NaBi$_{5}$Ta$_{4}$O$_{18}$ (space group Cm, #8); DFT (r2SCAN); nearest neighbours (Ta–O): 1.87 Å; nearest neighbours (Bi–O): 2.17 Å; nearest neighbours (Na–O): 2.44 Å
V$_{15}$Al (space group Pm$\bar{3}$m, #221); DFT (r2SCAN); calculated band gap: 0.00 eV